Calculated properties

With DFT-LDA, we obtain for a neutral O vacancy (site 4 of 6) in ScZn3InO6 in R3m (33-atom cell, from the pure elements) (remark: doubtful: it includes the strain energy of another functional's geometry) a formation energy of 6.52 eV.